DFT results

[PBEsol+DMFT] wolframite-type nickel(II) molybdate, substitutional platinum impurity at the molybdenum site, 1 out of 4: largest persistent d-electron local moment in the paramagnet = 1.512 Bohr magnetons, instantaneous d-shell moment (maximum over sites) = 1.699 Bohr magnetons